Formula & Symmetry & System & Method & Remark & Result & measured \\
\hline
GaS & - & 2D form, biaxial in-plane strain ε = +3% & HSE06@PBE & - & electron affinity 3.84 eV & - \\
rock-salt MgO & - & - & DFT (PBE) & - & B$_{0}$ 151 GPa & bulk modulus = 159.9 GPa (isothermal, acoustic) \\
TaNbW2S8 & P1 & - & r2SCAN+D3(BJ) & - & distance from Ta to its farthest first-shell neighbor 2.464 angstrom & - \\
LaTaO$_{4}$ & P$\bar{4}$m2, #115 & - & GW (G0W0 from PBEsol) & - & computed band-gap energy 3.29 eV & - \\
AgP$_{2}$ & P2$_{1}$/c, #14 & +4.5% [001]/[010] shear strain & PW91 & - & frequency of the lowest Γ-point optical mode (negative values denote imaginary frequencies) 55.75 cm^-1 & - \\
Sc2Ge2S5 & P-3m1 & - & DFT-LDA & - & formation energy per atom -1.30 eV/atom & - \\
Mg$_{5}$Ge$_{3}$O$_{8}$ & Cm, #8 & P = 1 GPa & GLLB-SC & - & computed smallest direct gap 3.019 eV & - \\
B$_{2}$NP & P$\bar{6}$m2, #187 & - & MS2 & doubtful: it includes the strain energy of another functional's geometry & formation energy per atom 0.13 eV/atom & - \\
FePtMnNi & Pmmm, #47 & - & DFT (PBE) & - & mean atomic volume 13.1 Å³ per atom & - \\
LiCuF$_{2}$ & P4/mmm, #123 & - & SevenNet-l3i5 (machine-learned potential) & doubtful: it relaxed to a cell whose proportions differ from the given one's by over 8%; without LO-TO splitting & ω$_{max}$(Γ) 297 cm^-1 & - \\
CaSrTi$_{2}$O$_{6}$ & Pmm2, #25 & (001) plane strained biaxially by -1.5% & DFT (PBE) & - & mean atomic volume 12.5 Å³ per atom & - \\
Ga$_{2}$NP & P3m1, #156 & - & DFT (PBEsol) & - & frequency of the lowest Γ-point optical mode (negative values denote imaginary frequencies) 88.96 cm^-1 & - \\